Computed values

rhombohedral MgZnO2 [R-3m], N replacing O, under +2.4% of biaxial strain in the (0001) plane ({111} on the underlying cubic axes), 1 in 14 by r2SCAN (remark: doubtful: it includes the strain energy of another functional's geometry) -> substitutional energy 5.18 eV
trigonal HfSSe [P3m1], Br replacing Se, 1 in 9 by r2SCAN (remark: doubtful: it includes the strain energy of another functional's geometry) -> substitutional energy 0.01 eV
MgAg2Al [Fm-3m], Au substituting for Ag, 1 in 16 by r2SCAN (remark: doubtful: it includes the strain energy of another functional's geometry) -> substitutional energy -0.74 eV
monoclinic Co4NiSi10 [C2/m], Ga replacing Si (site 4 of 5), 1 in 30 by PBE -> substitutional energy 0.39 eV
B2 ScAl [Pm-3m], W replacing Sc, 1 in 16 by AM05 (remark: doubtful: it includes the strain energy of another functional's geometry) -> substitutional energy 1.90 eV
monoclinic MnPt2Ni9 [P2/m], Ag replacing Pt, 1 in 4 by PBE (remark: doubtful: it includes the strain energy of another functional's geometry) -> substitutional energy 1.15 eV
cubic SrF2 [Fm-3m], Ba substituting for Sr, 1 in 8 by LDA (remark: doubtful: it includes the strain energy of another functional's geometry) -> substitutional energy 0.36 eV
hexagonal TaNb3N4 [P-6m2], O replacing N (next to 3 Nb and 3 Ta), 1 in 16 by PBEsol -> substitutional energy -0.50 eV
monoclinic In2Al3As5 [Cm], S replacing As (site 2 of 3), 1 in 15 by rev-vdW-DF2 (remark: doubtful) -> substitutional energy -0.14 eV
Heusler MnNi2Sb, Pd replacing Ni, 1 in 16 by PBEsol -> substitutional energy -0.05 eV
rhombohedral InGaZnO4 [R3m], Mg replacing Zn, 1 in 7 by SevenNet-0 (machine-learned potential) -> substitutional energy -2.54 eV
trigonal Ge7Sn [P3m1], P replacing Ge (site 6 of 7), 1 in 28 by LDA -> substitutional energy 0.39 eV
SrAl2Si2 [P-3m1], Cd substituting for Al, 1 in 12 by LDA (remark: doubtful: it includes the strain energy of another functional's geometry) -> substitutional energy 0.61 eV
ZrTi2C3 [P-3m1], P substituting for C (next to 3 Ti and 3 Zr), 1 in 12 by r2SCAN -> substitutional energy 0.68 eV
trigonal YAl2N3 [P-3m1], Ti replacing Al, 1 in 8 by PBE -> substitutional energy -1.03 eV
In3NP2 [Pm], C substituting for N (site 2 of 2), 1 in 4 by PBEsol -> substitutional energy 2.23 eV
rhombohedral MgZnSe2 [R3m], Al replacing Zn, 1 in 7 by PBE -> substitutional energy 0.83 eV
stannite-type Cu2HgGeS4, In replacing Hg, under +1.5% of biaxial strain in the (001) plane, 1 in 4 by PET-OMat-S (machine-learned potential) -> substitutional energy -0.37 eV
trigonal PtSeTe [P3m1], S replacing Se, 1 in 9 by PBE -> substitutional energy 0.21 eV
cubic Ba2SnTiO6 [Fm-3m], Fe replacing Ti, 1 in 4 by r2SCAN -> substitutional energy 6.81 eV
Mg2CdZnO4 [P4mm], P substituting for O (next to 1 Cd, 1 Mg and 4 Zn), 1 in 16 by MACE-MPA-0+D3(BJ) (machine-learned potential) -> substitutional energy 3.72 eV
cubic Laves phase LuAl2, Sr replacing Lu, 1 in 8 by PBEsol -> substitutional energy 1.13 eV
HgMgSe2 [P63mc], Br substituting for Se (next to 1 Hg and 3 Mg), 1 in 16 by PBEsol+D3 (remark: doubtful: it includes the strain energy of another functional's geometry) -> substitutional energy 0.42 eV
BaH2 [Pnma], Sr substituting for Ba, 1 in 8 by r2SCAN -> substitutional energy 0.03 eV
Ag2PbSnSe4 [I-4], In substituting for Sn, 1 in 4 by PBE (remark: doubtful: it includes the strain energy of another functional's geometry) -> substitutional energy -0.25 eV
orthorhombic TaNbAl6 [Cmmm], Hf replacing Nb, under -0.75% of biaxial strain in the (010) plane ({001} on the underlying tetragonal axes), 1 in 4 by PBEsol -> substitutional energy 0.22 eV
tetragonal Zr2Ge2PCl [P4mm], As replacing Ge, 1 in 8 by PET-OMat-S (machine-learned potential) -> substitutional energy -0.16 eV
RuIrO4 [Cmmm], N substituting for O (next to 2 Ir and 1 Ru), under -1.5% of biaxial strain in the (100) plane ({110} on the underlying tetragonal axes), 1 in 16 by LDA (remark: doubtful: it includes the strain energy of another functional's geometry) -> substitutional energy 2.13 eV
trigonal Mo4BCP2 [P-3m1], As replacing P, 1 in 8 by PBE -> substitutional energy 0.55 eV
SnSi2Ge3 [P3m1], Bi substituting for Sn, 1 in 4 by PBE (remark: doubtful: it includes the strain energy of another functional's geometry) -> substitutional energy 0.80 eV
rhombohedral Co3NiGeSi3 [R3], Cu replacing Ge, 1 in 4 by r2SCAN+SOC (remark: doubtful: it includes the strain energy of another functional's geometry) -> substitutional energy -0.36 eV
trigonal ScInAlN3 [P3m1], O replacing N (next to 3 Al and 3 Sc), 1 in 12 by RPBE (remark: doubtful: it includes the strain energy of another functional's geometry) -> substitutional energy -1.81 eV